{"compound": "orthorhombic potassium antimonide (K₄Sb₃)", "space_group": "Cmcm", "method": "GGA-PBE", "ΔEf [eV atom⁻¹]": -0.43}
{"compound": "tetragonal HfO₂", "experimental value": "HfO2 (phase not stated): formation enthalpy -271 kcal/mol (298 K)", "method": "GGA-PBE", "remark": "doubtful: it includes the strain energy of another functional's geometry", "ΔEf [eV atom⁻¹]": -3.40}
{"compound": "cubic Tm-Ni-Pb compound Tm₃Ni₃Pb₄", "space_group": "I-43d", "method": "GGA-PBE", "ΔEf [eV atom⁻¹]": -0.30}
{"compound": "tetragonal Ru-Pt-Ga compound RuPtGa₂", "space_group": "P4/mmm", "method": "GGA-PBEsol", "remark": "doubtful: it includes the strain energy of another functional's geometry", "ΔEf [eV atom⁻¹]": -0.47}
{"compound": "CoTi2", "space_group": "P-3m1", "method": "GGA-PBE", "ΔEf [eV atom⁻¹]": -0.04}
{"compound": "monoclinic lithium calcium cobalt fluoride (LiCaCoF₆)", "space_group": "Cc", "method": "PBE+U", "ΔEf [eV atom⁻¹]": -3.14}
{"compound": "monoclinic ruthenium gold aluminum boride (Ru₃AuAlB₇)", "space_group": "Pm", "method": "GGA-PBEsol", "ΔEf [eV atom⁻¹]": -0.05}
{"compound": "monoclinic Si₂GeP₄", "space_group": "P2₁/m", "method": "GGA-PBEsol", "remark": "doubtful: it includes the strain energy of another functional's geometry", "ΔEf [eV atom⁻¹]": 0.14}
{"compound": "orthorhombic ordered NbW₀.₅Mo₁.₅", "space_group": "Cmm2", "method": "SevenNet-l3i5 (machine-learned potential)", "ΔEf [eV atom⁻¹]": -0.08}
{"compound": "orthorhombic ordered Mg₀.₄Hg₀.₆Te", "space_group": "Imm2", "method": "LAK", "remark": "doubtful: it includes the strain energy of another functional's geometry", "ΔEf [eV atom⁻¹]": -0.37}
{"compound": "trigonal ordered ZrSe₀.₅Te₁.₅", "space_group": "P3m1", "method": "PBE+D3(BJ)", "ΔEf [eV atom⁻¹]": -1.00}
{"compound": "WZrSe4", "space_group": "P3m1", "method": "PET-OMat-S (machine-learned potential)", "remark": "doubtful: it includes the strain energy of another functional's geometry", "ΔEf [eV atom⁻¹]": -0.74}